{"compound": "ScAg4", "space_group": "I4/mmm", "method": "r2SCAN", "optical absorption per unit volume of a small spherical particle in water between 400 and 700 nm [μm²/μm³]": 19, "optical absorption per unit volume of a small spherical particle in water between 700 and 1350 nm [μm²/μm³]": 6.1}
{"compound": "Pt₂Bi₂O₇", "space_group": "Fd3̄m, No. 227", "method": "r2SCAN", "C11 [GPa]": 292, "C12 [GPa]": 153, "C44 [GPa]": 92.9}
{"compound": "Y3RhC4", "space_group": "Immm", "method": "r2SCAN", "density of states at the Fermi level [per eV per atom]": 0.42}
{"compound": "Pt₈Y₃La", "space_group": "P3m1, No. 156", "method": "r2SCAN", "first-neighbor distance r(Pt–Pt) [Å]": 2.69, "nearest-neighbour bond length d(Y–Pt) [Å]": 3.13, "nearest-neighbour bond length d(La–Pt) [Å]": 3.19}
{"compound": "ordered Ba₀.₇₅Sr₀.₂₅S", "space_group": "P4/mmm, No. 123", "method": "r²SCAN+rVV10", "formation energy per atom [eV per atom]": -2.4}
{"compound": "Ca₄P₂Te", "space_group": "Fd3̄m, No. 227", "method": "r²SCAN+rVV10", "∂E_g/∂p [meV/GPa]": -6.4, "theoretical dE_g/d ln V [eV]": 0.25, "theoretical hydrostatic deformation potential of the lowest direct gap (dE/d ln V) [eV]": 0.22, "bulk modulus (K) [GPa]": 38.9}
{"compound": "CrMnYO₆", "space_group": "P3̄1c, No. 163", "method": "r²SCAN+U", "Pugh ratio (K/G)": 2.63, "longitudinal speed of sound [km s⁻¹]": 7.37, "v_t [km s⁻¹]": 3.70, "v_m [km s⁻¹]": 4.15, "θ_D [K]": 552, "minimum phonon thermal conductivity [W/m-K]": 1.6}
{"compound": "GaIrNiBa", "space_group": "R3m, No. 160", "method": "r2SCAN", "atomic volume [Å³ per atom]": 22}
{"compound": "GaNi₄Sr₂Ge₃", "space_group": "P4̄m2, No. 115", "method": "r2SCAN", "nearest-neighbour bond length d(Ni–Ge) [Å]": 2.40, "nearest-neighbour bond length d(Ni–Ga) [Å]": 2.44, "nearest-neighbour bond length d(Sr–Ni) [Å]": 3.21}
{"compound": "TbHoO₂CN₂", "space_group": "P3m1, No. 156", "method": "r2SCAN", "atomic volume [Å³ per atom]": 14}
{"compound": "InZn₂Sr₂", "space_group": "C2/c, No. 15", "method": "r2SCAN", "formation energy per atom [eV per atom]": -0.4}
{"compound": "Sn₃Ga₄MgBa₂", "space_group": "P4̄m2, No. 115", "method": "r2SCAN", "ρλ product along the least favorable axis [×10⁻¹⁶ Ω m²]": 193}
{"compound": "PdCu₂KBr₈", "space_group": "P1̄, No. 2", "method": "HSE06", "largest unsigned sphere-projected magnetic moment among copper sites [Bohr magnetons]": 0.50, "largest unsigned sphere-projected magnetic moment among palladium sites [Bohr magnetons]": 0.42}
{"compound": "Na2Mn2Si2O7", "space_group": "P21/c", "method": "r²SCAN+U", "net spin moment [μB/atom]": 0.0}
{"compound": "Ga₃Ir₄Mn", "space_group": "Pmmm, No. 47", "method": "r2SCAN", "Mn-site μ_spin magnitude (incl. SOC) [Bohr magnetons]": 3.88}
{"compound": "Au₈Mg", "space_group": "I4/mmm, No. 139", "method": "r2SCAN", "R(450 nm) [%]": 42, "R(550 nm) [%]": 66, "R(633 nm) [%]": 86, "R(650 nm) [%]": 87}
{"compound": "Al₂Ni₉Mn", "space_group": "P4/mmm, No. 123", "method": "r2SCAN", "⟨V_Bader⟩(Mn) [Å³]": 10.0, "⟨V_Bader⟩(Ni) [Å³]": 12.5, "⟨V_Bader⟩(Al) [Å³]": 5.0}
{"compound": "Fr2Li3Br5", "space_group": "C2/m", "method": "r²SCAN+rVV10", "effective mass of electrons [m_e]": 0.35}
{"compound": "Ag₅Ca₆Sb", "space_group": "Immm, No. 71", "method": "r2SCAN", "Im ε_inter at ħω = 3 eV": 5.6, "Im ε_inter at ħω = 5 eV": 3.9}
{"compound": "CoHC₅O₄", "space_group": "C2/m, No. 12", "method": "r2SCAN", "⟨V_Bader⟩(Co) [Å³]": 9.4, "⟨V_Bader⟩(H) [Å³]": 5.8, "⟨V_Bader⟩(C) [Å³]": 7.7, "⟨V_Bader⟩(O) [Å³]": 13.5}
{"compound": "Ni₁₂SrSi₆", "space_group": "R3̄m, No. 166", "method": "r2SCAN", "ρλ product along the least favorable axis [×10⁻¹⁶ Ω m²]": 19.3}
{"compound": "GaPdLaCa", "space_group": "F4̄3m, No. 216", "method": "r2SCAN", "partial DOS of Ca 3d states at E_F per eV and Ca atom": 0.25, "partial DOS of La 5d states at E_F per eV and La atom": 0.85, "partial DOS of La 4f states at E_F per eV and La atom": 0.097, "partial DOS of Pd 4d states at E_F per eV and Pd atom": 0.34, "partial DOS of Ga 4s states at E_F per eV and Ga atom": 0.024, "partial DOS of Ga 4p states at E_F per eV and Ga atom": 1.13}
{"compound": "TaNb3Mn8", "space_group": "P1", "method": "r2SCAN", "first-neighbor distance r(Mn–Mn) [Å]": 2.40, "nearest-neighbour bond length d(Nb–Mn) [Å]": 2.81, "nearest-neighbour bond length d(Ta–Mn) [Å]": 2.82}
{"compound": "AgPS₂", "space_group": "R3̄, No. 148", "method": "r2SCAN", "E_hull [meV atom⁻¹]": 68, "E_coh [eV per atom]": 3.22, "density ρ [g/cm³]": 3.95}